{"compound": "Zn2SiO4", "space_group": "Imma", "method": "HSE06", "density [g/cm³]": 5.409, "mean distance to the nearest neighbour [Å]": 1.844, "lattice constant a [Å]": 5.638, "lattice constant b [Å]": 5.764, "lattice constant c [Å]": 8.421, "mean distance from the Si site to its 6 nearest neighbours [Å]": 1.823, "experiment": "Zn2SiO4 (willemite, R-3): density 3.9 g/cm³"}
{"compound": "Ti4GaPb", "space_group": "P-6m2", "method": "HSE06", "remark": "doubtful: the k-mesh, or the interpolation on it, may be too coarse", "density of states within about 0.2 eV of the Fermi level [states/eV per atom]": 0.596}